Task: estimate the PBEsol ΔSCF on r2SCAN geometries result for technetium incorporated on the aluminum sublattice (TcAl) in wurtzite AlN (P6$_3$mc) (charge 0, atom: N with 3 Al at 1.87 to 1.88 Å and 1 Tc at 1.99 Å, 2.0 Å from the defect) (remark: such values missed their lab check).
Answer: ΔBE(N 1s) vs. defect-free bulk 0.03 eV

Task: estimate the RPBE on rescaled r2SCAN geometries result for a free-standing 0.99 nm diameter [100] nanowire of NbP (I4$_1$md) (modeled as a periodic Nb$_8$P$_8$ cell of 16 atoms) (remark: not checked against measurements).
Answer: formation energy per atom relative to the parent bulk crystal at 0 K 0.803 eV atom⁻¹ and effective surface energy γ$_{eff}$ at 0 K (excess energy per nominal area) 1.96 J m⁻²

Q: What does vdW-DF2 give for W(CO)$_6$ on the TiN(111) surface passivated by 1 ML of oxygen in the next nitrogen lattice sites, a third of it O-H groups and the rest bare O (associative (non-dissociative) adsorption at 1.08 nm⁻²) (remark: not checked against measurements; an idealized termination)?
A: The adsorption energy (negative if bound) is -0.50 eV.

Task: estimate the LAK on r2SCAN geometries result for a Zn atom (bonded to 4 O; 3.01 Å from the defect) at interstitial H (charge -1; as H on metal; nearest metals Zn at 1.7 Å, In at 1.9 Å, In at 2.8 Å, Zn at 3.0 Å and Zn at 3.2 Å) in a-InGaZnO (In:Ga:Zn = 3:1:2) (remark: such values missed their lab check; a learned potential made the glass; usually not the lowest form at this charge; includes a lasting rearrangement of the glass).
Answer: electric quadrupole interaction constant C_Q(⁶⁷Zn) -14.1 MHz